Calculated properties

| Formula | Symmetry | Case | Functional | Remark | Result |
|---|---|---|---|---|---|
| indium zinc oxide (amorphous, 1 In per 3 Zn) | - | O atom (bonded to 4 Zn at 1.94 to 2.01 Å), no defects, quench #3 | HSE06 on r2SCAN geometries | such values missed their lab check; a learned potential made the glass | ¹⁷O quadrupole coupling constant (C_Q) 1.82 MHz |
| gas-phase dissociative electron attachment e⁻ + InMe2(SiCl3) → InMe2⁻ + SiCl3 | - | - | r2SCAN-D4//ωB97X-D3(BJ) | not checked against measurements | 0 K thermochemical threshold energy 1.39 eV |
| Ca<sub>2</sub>Pd<sub>3</sub>Sb<sub>4</sub> | I4/mmm, tetragonal | at the r2SCAN equilibrium geometry | DFT (r2SCAN) | - | mean Fermi velocity v<sub>F</sub> 6.01 ×10⁵ m/s |
| rutile MgF2 | P42/mnm | N on F's site | DD-RSH-CAM | the host's gap may be too wide | ε(3+/+) − E<sub>v</sub> 5.60 eV; E<sub>c</sub> − ε(3+/+) 8.61 eV; ε(+/0) − E<sub>v</sub> 5.66 eV; E<sub>c</sub> − ε(+/0) 8.54 eV; ε(0/-) − E<sub>v</sub> 9.83 eV; E<sub>c</sub> − ε(0/-) 4.37 eV |
| Si(100) (2×1) reconstructed surface with every dimer atom capped by one Cl | - | reaction Mo(CO)6 → Mo(CO)5* + CO, supercell area of 1.18 nm² | rev-vdW-DF2//r2SCAN+rVV10 | r2SCAN+rVV10 missed its lab check on barriers | reaction barrier from the adsorbed state 1.55 eV; transition-state energy relative to the separated reactants 1.28 eV |
| a-Si<sub>3</sub>N<sub>4</sub> | - | reaction Si-N + H2S → Si-SH + H-N of one molecule with one Si-N bond, scission of a representative 1.81 Å bond, with 4 N around the attacked silicon and 3 Si around the leaving nitrogen, whose other bonds lie 114° and 125° from it | transition-state theory on r2SCAN+rVV10 | not checked against measurements; a learned potential made the glass; other bonds change too; may be several orders of magnitude too high; the highest of 2 saddles; a higher saddle may lie on the way; no tunnelling or back reaction | log10 of the reaction rate per bond in s⁻¹ at 25 °C, in equilibrium with the gas at 1 bar -81.7 |
| HBr(ads) on clean Co(0001) | - | coverage 1.19 per nm², reacted: split into Br (on Co) and H (on Co), 1 Br-H bond opened | vdW-DF2 | the same calculation in r2SCAN+rVV10 missed its lab check; other products may be lower | energy of reactive adsorption from the gas phase, negative for exothermic adsorption -1.70 eV |
| amorphous InGaZnO<sub>4</sub> with a low mass density of 5.53 g cm⁻³ | - | O atom (bonded to 2 Ga and 1 Zn; 3.73 Å from the defect) at interstitial H (charge -1; as a hydroxyl; nearest metals Ga at 2.2 Å, Zn at 2.4 Å, In at 2.7 Å, Ga at 2.8 Å and Zn at 2.9 Å) | LAK on r2SCAN geometries | such values missed their lab check; a learned potential made the glass; metals trap two of the electrons, and in HSE06 such forms are almost never as stable as charge +1; includes a lasting rearrangement of the glass | ¹⁷O quadrupole coupling constant (C_Q) 4.62 MHz |
| gaseous GeHCl | - | name: chlorogermylene | r2SCAN-D4//ωB97X-D3(BJ) | not checked against measurements | IP_ad 9.24 eV; EA_v 1.26 eV; EA_ad 1.43 eV; vertical detachment energy (VDE) of the anion 1.55 eV |
| capacitor stack at 0 V (film: wurtzite Al<sub>0.75</sub>Sc<sub>0.25</sub>N (0001), both electrodes: Co (0001)) | - | 8 cation planes thick, ordered alloy with zigzag chains of the rarer cation, hcp Co strained to fit the film, abrupt single-domain model, at the interface that the polarization points away from | r2SCAN+rVV10 | not checked against measurements; an electrode reconstructed | interfacial separation (outermost film cations to first electrode plane) 2.43 Å; rumpling of the electrode's first atomic plane 0.32 Å; areal charge density σ of the nearer electrode half from Bader analysis 2.99 e/nm²; mean magnetic moment in the electrode's first plane 1.84 μB; average Bader charge of the film's outermost N atoms -2.01 e; greatest out-of-plane protrusion of the film's N atoms past its interfacial cation layer 0.74 Å |
| gaseous RuFCl2⁻ | - | quintet, anion of: dichlorofluororuthenium | r2SCAN-D4//ωB97X-D3(BJ) | - | electronic energy of the S = 1 state relative to the S = 2 state 0.43 eV |
| H adsorbed on clean Ge(100)-p(2×2) with tilted dimers, 7.8 atoms/nm² | - | removal of one surface atom as GeH4(g), cell area 1.28 nm² | rev-vdW-DF2//r2SCAN+rVV10 | not checked against measurements; a rebuilt layer, which a real surface needn't reach; an upper bound | ΔE<sub>removal</sub> at the most favorable site found, with any ligands drawn from the surface 2.89 eV |
| gas-phase reaction Zr(N(CH3)2)3Cp → Zr(CH3NCH2)(N(CH3)2)Cp + HN(CH3)2 | - | - | transition-state theory on ωB97M-V//PBE0-D3(BJ) with Lindemann falloff | this method missed its lab check on main-group rates; the saddle lies below the separated products | log10 of the rate constant in s⁻¹ at 300 °C in 100 Pa of N<sub>2</sub> 0.3 |
| the reaction SiHOC(CH3)(CHC(CH3)(O))* → acac* + SiH* on Cu(111) | - | acac: acetylacetonate | r2SCAN+rVV10//rev-vdW-DF2 | not checked against measurements | ΔE of reaction with adsorbates at infinite separation 0.39 eV |
| Cl-covered Si(001)-2×1 | - | reaction PH3(g) + Cl* → PH2* + HCl(g) (exchange with a surface group; the two bonds swap partners) at a surface Ge atom next to Si, 2.36 nm² cell | rev-vdW-DF2//r2SCAN+rVV10 | not checked against measurements; includes a rearrangement after desorption | energy required to desorb the gaseous product -0.29 eV |
| cyclo[CH(SiCl3)CHCHCHCH] adsorbed on Si-terminated TiSi(210) (axes b < c < a) | - | - | rev-vdW-DF2 | - | d<sub>min</sub>(Cl–Ti), adsorbate Cl to surface Ti 2.94 Å; longest Cl–Si bond in the adsorbed species 2.09 Å; intra-adsorbate Si–C bond length 1.87 Å; maximum C-C bond length within the adsorbate 1.50 Å |
| SiI3OC(CH3)(CHC(CH3)(O)) adsorbed on Ru/Si-terminated CsCl-type RuSi(110) | - | - | r2SCAN+rVV10//rev-vdW-DF2 | the same calculation in rev-vdW-DF2 missed its lab check on binding energies; a lower, chelated state may have been missed | Gibbs free energy change on adsorption (harmonic) at 200 °C and 10 Pa -0.16 eV; Gibbs free energy change on adsorption (harmonic) at 300 °C and 10 Pa 0.18 eV; Gibbs free energy change on adsorption (harmonic) at 400 °C and 10 Pa 0.51 eV |
| MgRu<sub>2</sub>Sc<sub>3</sub> | P4/mmm, tetragonal | - | RPBE | not checked against measurements | ballistic conductance per unit area across the (001) plane 0.576 ×10¹⁵ S/m²; ballistic conductance per unit area across the (100) plane 0.510 ×10¹⁵ S/m²; ballistic conductance per unit area across the (110) plane 0.584 ×10¹⁵ S/m²; ballistic conductance per unit area across the (101) plane 0.562 ×10¹⁵ S/m²; ballistic conductance per unit area across the (111) plane 0.600 ×10¹⁵ S/m²; mean ballistic G/A, averaged over all planes 0.607 ×10¹⁵ S/m² |
| Ir(cyclo[CCHCHCHCH])(CH<sub>2</sub>CHCHCH<sub>2</sub>) on Ir(111) | - | - | rev-vdW-DF2 | this method missed its lab check | formation energy, ΔE<sub>form</sub>, using solid Ir, CH<sub>4</sub> gas and H<sub>2</sub> gas as references 7.76 eV |
| FeSi-type AlPd | - | at the r2SCAN equilibrium geometry | PBEsol + Boltzmann transport with a constant mean free path | the same calculation in r2SCAN missed its lab check | apparent carrier concentration from the magnitude of the mean Hall coefficient at 295 K 0.832 ×10²² cm⁻³; μ<sub>H</sub>(295 K) per nm of mean free path 4.02 cm2/V·s |
| Σ17 (530)[001] symmetric tilt grain boundary in bcc Ta | - | - | PBEsol with spin–orbit coupling + Landauer transport | the same calculation in r2SCAN missed its lab check | RA 0.624 fΩ m²; 1 − T̄ (T̄ = mean electron transmission probability) 52.4 %; Landauer conductance per unit area 0.8408 ×10¹⁵ S/m² |
| gaseous YCp2⁻ | - | singlet, anion of: bis(cyclopentadienyl)yttrium | B2GP-PLYP-D3(BJ)//ωB97X-D3(BJ) | - | relative electronic energy of the triplet (singlet = 0) 0.12 eV |
| aqueous-phase scission of the silicon–oxygen bond in SiF<sub>3</sub>-OSiH<sub>3</sub> (a molecular model for SiO<sub>2</sub>) by HF | - | 3 added explicit waters, c(etchant) = 1 mol/L, along the associative path | PBE0-D3(BJ)/SMD//B3LYP-D4 | this method missed its lab check | ΔG(separated reactants → reactant complex) at 25 °C 26.2 kJ mol⁻¹; Gibbs free energy of the first transition state (Si-F bond formation and 2 H transfers) relative to the separated reactants at 25 °C 37.6 kJ mol⁻¹; ΔG of the first intermediate (adduct) vs. separated reactants at 25 °C 2.0 kJ mol⁻¹; ΔG‡ of TS2 (Si–O bond making with H transfer, 25 °C) measured from the separated reactants 26.9 kJ mol⁻¹; ΔG(IM2) relative to isolated reactants (adduct, T = 25 °C) 19.7 kJ mol⁻¹; Int3 adduct free energy vs. free reactants (25 °C) 9.9 kJ mol⁻¹ |
| a free-standing (100) film of 4 cation layers cut from rutile (P42/mnm) SnO2 | - | bare | r2SCAN+rVV10 | not checked against measurements | vertical distance from cation layer 1 to cation layer 2, counted from the surface and averaged over the upper and lower faces 2.400 Å; vertical distance from cation layer 2 to cation layer 3, counted from the surface and averaged over the upper and lower faces 2.376 Å |
| isolated neutral Al–Te atom pair | - | state: lowest found, energy reference: free atoms | scalar-relativistic CCSD(T) | not checked against measurements | energy relative to the separated atoms at R = 0.6 Å 756.1 eV; energy relative to the separated atoms at R = 0.7 Å 467.9 eV; energy relative to the separated atoms at R = 0.8 Å 286.5 eV; energy relative to the separated atoms at R = 0.9 Å 178.1 eV; energy relative to the separated atoms at R = 1 Å 114.4 eV; energy relative to the separated atoms at R = 1.1 Å 75.77 eV |
| amorphous SiO<sub>2</sub> with 4.1 OH/nm² | - | tetrakis(dimethylamido)hafnium adsorbed on a full inhibitor layer of trimethoxy(phenyl)silane (bound by SiPh(OMe)3 + H* → SiC8H11O2* + CH4O; 2.1 per nm²), less one molecule per cell,, supercell area of 1.45 nm² | transition-state theory on rev-vdW-DF2//r2SCAN+rVV10 | not checked against measurements; one patch of a glass that a learned potential made; the reference layer relaxed to a lower form; the slab has a lower form; with estimated vibrations | molecular desorption activation energy from the local Arrhenius slope at 250 °C 0.81 eV; common logarithm of k<sub>des</sub> in s⁻¹ for the molecularly adsorbed species leaving intact at 150 °C 9.4; common logarithm of k<sub>des</sub> in s⁻¹ for the molecularly adsorbed species leaving intact at 250 °C 11.3; common logarithm of k<sub>des</sub> in s⁻¹ for the molecularly adsorbed species leaving intact at 350 °C 12.5 |
| fragmentation of an isolated HfCl<sub>4</sub>(AsH<sub>3</sub>) molecule into HfCl<sub>4</sub>⁻ and AsH<sub>3</sub> upon electron attachment | - | - | r2SCAN-D4//ωB97X-D3(BJ) | not checked against measurements | 0 K thermochemical threshold energy -0.87 eV |
| rhenium | P6<sub>3</sub>/mmc, hexagonal | vacancy-mediated migration of Ta, Re-site substitutional–vacancy pair, vacancy also on the Re site | PBEsol on r2SCAN geometries | not checked against measurements | migration energy in the (001) plane 1.78 eV; upper-bound activation energy for migration in three dimensions 1.89 eV; peak energy of the highest impurity–vacancy exchange step, measured from the most strongly bound impurity–vacancy pair 0.56 eV; vacancy–solute binding energy, positive for attraction 0.29 eV |
| polar orthorhombic (Pca21) Hf0.5Zr0.5O2 with Te on 12.5% of the cation sites | - | stress-free, one quasi-random Hf14Zr14Te4O64 cell, single domain, axis 1 the long one and 3 along the polarization as counted from fluorite | DFT-LDA | not checked against measurements | elastic constant C<sub>44</sub> 91 GPa; elastic constant C<sub>55</sub> 96 GPa; elastic constant C<sub>66</sub> 120 GPa |
| F-43m SiGe with [Al_Ge] = 1.5×10²¹ cm⁻³ (6.25% of Ge sites) | - | long-range-ordered alloy, periodic impurities in the neutral charge state, lattice vectors from r2SCAN before doping, defect point group -43m | DFT (r2SCAN) | not checked against measurements | mean Al nearest-neighbour bond length 2.422 Å; deviation of the aluminum position from the ideal site 0.00 Å; average first-nearest-neighbor (1NN) distance at the host site prior to substitution 2.402 Å |
| pre-reaction complex for the gas-phase abstraction reaction HfCl<sub>4</sub> + SiH<sub>3</sub> → HfCl<sub>3</sub> + SiH<sub>3</sub>Cl | - | in the doublet electronic state | ωB97M-V//ωB97X-D3(BJ) | not checked against measurements; strong spin-orbit coupling is left out | enthalpy at 298 K with respect to the infinitely separated reactants -18.0 kJ mol⁻¹ |
| amorphous In-Ga-Zn-O (In:Ga:Zn = 5:1:3) | - | O atom (bonded to 2 In and 2 Zn at 1.92 to 2.31 Å), no defects, quench #3 | r2SCAN with semicore states | such values missed their lab check; a learned potential made the glass; the sign means little, as η is near 1 | ¹⁷O quadrupole coupling constant (C_Q) 2.99 MHz |